Simulation summary

| Compound | Functional | Remark | Result |
|---|---|---|---|
| ErPt3 on top of InGaP2 (110) | r2SCAN | - | interface energy -0.01 J/m² |
| chalcopyrite copper aluminum ditelluride (001)/chalcopyrite magnesium germanium arsenide (001) heterostructure, fit 2 | HSE06 | not checked against measurements | valence offset (film less substrate) 0.55 eV; conduction offset (film less substrate) 1.13 eV |
| NiAs on InAlAs2(110) | r2SCAN with HSE06 band edges | this method failed a lab check: a barrier's change between two contacts on one III–V crystal; this method failed a lab check: a barrier's change between two nitrides or other such compounds on Si or Ge | electron barrier 0.47 eV; hole barrier 0.89 eV |
| cubic cadmium selenide (100)/tetragonal zinc tin arsenide (100) heterostructure, fit 3 | r2SCAN+rVV10 with HSE06 band edges | not checked against measurements | valence offset (film less substrate) -0.74 eV; conduction offset (film less substrate) 0.01 eV |
| monoclinic zinc metasilicate (100) on rhombohedral bismuth selenide (0001) | r2SCAN+rVV10 | - | work of separation 0.45 J/m²; shortest distance across 2.45 Å; interface dipole 1.18 eV |
| Hg0.4375Cd0.5625Se0.875Te0.125/Hg0.6875Cd0.3125Se on Hg0.6875Cd0.3125Se(001) | HSE06 + SOC | - | electron barrier from the first layer into the second -0.325 eV; hole barrier from the first layer into the second 0.017 eV; calculated first layer's gap 0.507 eV; calculated second layer's gap 0.199 eV |
| R32 Ni3S2(01-12) on R-3m Bi2Se3(0001) | r2SCAN+rVV10 | - | shortest distance across 2.22 Å; interface dipole -0.56 eV |
| aluminum phosphide/In0.0625Al0.9375As0.3125P0.6875 grown on GaP(001) | HSE06 + SOC | - | electron barrier from the first layer into the second 0.056 eV; hole barrier from the first layer into the second -0.358 eV; calculated first layer's gap 2.204 eV; calculated second layer's gap 1.902 eV |